crystal & symmetry & method & result \\
\hline
ZrIrPdAl & F-43m & r2SCAN & mean atoms-in-molecules (AIM) charge on Zr 1.77 e; mean atoms-in-molecules (AIM) charge on Ir -2.32 e; mean atoms-in-molecules (AIM) charge on Pd -1.07 e; mean atoms-in-molecules (AIM) charge on Al 1.62 e \\
CaNi & P6$_3$/mmc & r2SCAN+rVV10 & mean atoms-in-molecules (AIM) charge on Ca 0.98 e; mean atoms-in-molecules (AIM) charge on Ni -0.98 e \\
LaSc$_3$Pt$_2$ & Pmc2$_1$ & r2SCAN & mean atoms-in-molecules (AIM) charge on La 1.21 e; mean atoms-in-molecules (AIM) charge on Sc 1.47 e; mean atoms-in-molecules (AIM) charge on Pt -2.82 e \\
AgMnF5 & C2/c & r2SCAN+U & mean atoms-in-molecules (AIM) charge on Ag 1.12 e; mean atoms-in-molecules (AIM) charge on Mn 2.18 e; mean atoms-in-molecules (AIM) charge on F -0.66 e \\
Sr$_2$Pd$_4$In$_3$ & Cmce & r2SCAN & mean atoms-in-molecules (AIM) charge on Sr 1.35 e; mean atoms-in-molecules (AIM) charge on Pd -0.84 e; mean atoms-in-molecules (AIM) charge on In 0.22 e \\
C$_{14}$H$_{18}$Cl$_2$N$_2$O$_2$ & P-1 & r2SCAN+rVV10 & mean atoms-in-molecules (AIM) charge on C 0.28 e; mean atoms-in-molecules (AIM) charge on H 0.11 e; mean atoms-in-molecules (AIM) charge on O -1.26 e; mean atoms-in-molecules (AIM) charge on N -1.34 e; mean atoms-in-molecules (AIM) charge on Cl -0.32 e \\
NiTi$_4$Te$_8$ & C2/m & r2SCAN+rVV10 & mean atoms-in-molecules (AIM) charge on Ni 0.20 e; mean atoms-in-molecules (AIM) charge on Ti 1.45 e; mean atoms-in-molecules (AIM) charge on Te -0.75 e \\
Ca2Cu3AgGe4 & P-4m2 & r2SCAN & mean atoms-in-molecules (AIM) charge on Ca 1.41 e; mean atoms-in-molecules (AIM) charge on Cu -0.27 e; mean atoms-in-molecules (AIM) charge on Ag -0.37 e; mean atoms-in-molecules (AIM) charge on Ge -0.41 e \\
LiYbW2O8 & P2/c & r2SCAN & mean atoms-in-molecules (AIM) charge on Li 0.92 e; mean atoms-in-molecules (AIM) charge on Yb 2.26 e; mean atoms-in-molecules (AIM) charge on W 3.10 e; mean atoms-in-molecules (AIM) charge on O -1.17 e \\
C$_{14}$H$_{18}$MgO & C2/c & r2SCAN+rVV10 & mean atoms-in-molecules (AIM) charge on Mg 1.74 e; mean atoms-in-molecules (AIM) charge on H 0.04 e; mean atoms-in-molecules (AIM) charge on C -0.09 e; mean atoms-in-molecules (AIM) charge on O -1.18 e \\
RbAs$_4$F$_{13}$ & I-4 & r2SCAN & mean atoms-in-molecules (AIM) charge on Rb 0.95 e; mean atoms-in-molecules (AIM) charge on As 2.08 e; mean atoms-in-molecules (AIM) charge on F -0.71 e \\
Cu2MgO4 & R3m & r2SCAN & mean atoms-in-molecules (AIM) charge on Cu 1.40 e; mean atoms-in-molecules (AIM) charge on Mg 1.75 e; mean atoms-in-molecules (AIM) charge on O -1.14 e \\
CoSn-type RhPb & - & r2SCAN & mean atoms-in-molecules (AIM) charge on Rh -0.42 e; mean atoms-in-molecules (AIM) charge on Pb 0.42 e \\
Pt2AlSn4 & R-3m & r2SCAN & mean atoms-in-molecules (AIM) charge on Pt -1.64 e; mean atoms-in-molecules (AIM) charge on Al 1.53 e; mean atoms-in-molecules (AIM) charge on Sn 0.44 e \\
TiRh$_6$Al & P4/mmm & r2SCAN & mean atoms-in-molecules (AIM) charge on Ti 1.57 e; mean atoms-in-molecules (AIM) charge on Rh -0.60 e; mean atoms-in-molecules (AIM) charge on Al 2.01 e \\
C16H22N2 & P-1 & r2SCAN+rVV10 & mean atoms-in-molecules (AIM) charge on C 0.07 e; mean atoms-in-molecules (AIM) charge on H 0.07 e; mean atoms-in-molecules (AIM) charge on N -1.25 e \\
LuNiGa4 & Cmcm & r2SCAN & mean atoms-in-molecules (AIM) charge on Lu 1.59 e; mean atoms-in-molecules (AIM) charge on Ni -0.78 e; mean atoms-in-molecules (AIM) charge on Ga -0.20 e \\
gamma-MnP$_4$ & - & r2SCAN & mean atoms-in-molecules (AIM) charge on Mn 0.56 e; mean atoms-in-molecules (AIM) charge on P -0.14 e \\
Sc$_2$Co$_7$ & C2/m & r2SCAN & mean atoms-in-molecules (AIM) charge on Sc 1.53 e; mean atoms-in-molecules (AIM) charge on Co -0.44 e \\
Li$_{10}$N$_3$Br & P-6m2 & r2SCAN & mean atoms-in-molecules (AIM) charge on Li 0.86 e; mean atoms-in-molecules (AIM) charge on N -2.51 e; mean atoms-in-molecules (AIM) charge on Br -1.02 e \\
NaTi$_2$Cl$_7$ & P2$_1$/m & r2SCAN+U+rVV10 & mean atoms-in-molecules (AIM) charge on Na 0.92 e; mean atoms-in-molecules (AIM) charge on Ti 1.91 e; mean atoms-in-molecules (AIM) charge on Cl -0.68 e \\
PuBr$_3$F & P1 & r2SCAN+rVV10 & mean atoms-in-molecules (AIM) charge on Pu 2.22 e; mean atoms-in-molecules (AIM) charge on Br -0.51 e; mean atoms-in-molecules (AIM) charge on F -0.69 e \\
CaPaAsO$_2$ & I4mm & r2SCAN & mean atoms-in-molecules (AIM) charge on Ca 1.54 e; mean atoms-in-molecules (AIM) charge on Pa 2.53 e; mean atoms-in-molecules (AIM) charge on As -1.48 e; mean atoms-in-molecules (AIM) charge on O -1.29 e \\
C$_6$H$_4$IN$_3$ & P2$_1$/c & r2SCAN+rVV10 & mean atoms-in-molecules (AIM) charge on C 0.18 e; mean atoms-in-molecules (AIM) charge on H 0.10 e; mean atoms-in-molecules (AIM) charge on N -0.58 e; mean atoms-in-molecules (AIM) charge on I 0.29 e \\